Formula	System	Functional	Remark	Result
the reaction CCHO* + O* → CCO* + OH* on Ru(10-15)	-	r²SCAN+rVV10//rev-vdW-DF2	not checked against measurements	reaction energy with each species adsorbed separately 0.51 eV
amorphous-phase SiO2	reaction Si-O + NH3 → Si-NH2 + H-O of one molecule with one Si-O bond, breaking one 1.65 Å bond picked so that both TS and product lie low in energy, where the target Si has 4 bonds to O and the outgoing O has 2 to Si meeting at 157°	r²SCAN+rVV10	this method missed its lab check on reaction energies; a learned potential made the glass	energy of reaction from the separated gas molecule and glass, negative when energetically favored -0.32 eV